First-principles data

We ran hybrid DFT (HSE06) on the point defect Li_i in zinc-blende carborundum (Δμ_i = 0 for all elements, relative to the elemental phases) (remark: a lower state may be missing; not checked against measurements) and found that its defect formation energy with E_F halfway between the VBM and CBM is 0.72 eV, its preferred defect charge q with the electron chemical potential at mid-gap is 1 e and its defect formation energy ΔH_D,q (q = +1, E_F = E_V) is -0.40 eV. When Sn on Ga's site in alpha-Ga2O3 (R-3c) (with the pure elements as reservoirs) is calculated with hybrid DFT (HSE06) (remark: not checked against measurements), the defect formation energy with E_F halfway between the VBM and CBM is 0.54 eV, the preferred defect charge q with the electron chemical potential at mid-gap is 1 e and the defect formation energy ΔH_D,q (q = +1, E_F = E_V) is -1.78 eV. We ran hybrid DFT (HSE06) on the point defect Se_Si in diamond cubic elemental silicon (Fd-3m) (Δμ_i = 0 for all elements, relative to the elemental phases) (remark: not checked against measurements) and found that its defect formation energy with E_F halfway between the VBM and CBM is 1.30 eV, its preferred defect charge q with the electron chemical potential at mid-gap is 1 e, its defect formation energy ΔH_D,q (q = +2, E_F = E_V) is 0.24 eV, its defect formation energy ΔH_D,q (q = +1, E_F = E_V) is 0.73 eV and its defect formation energy ΔH_D,q (q = 0, E_F = E_V) is 1.58 eV. When the point defect Fe_Al in cubic aluminium arsenide (Δμ_i = 0 for all elements, relative to the elemental phases) is calculated with rev-vdW-DF2 with HSE06 band edges (remark: not checked against measurements), the defect formation energy with E_F halfway between the VBM and CBM is 2.30 eV and the preferred defect charge q with the electron chemical potential at mid-gap is 0.00 e.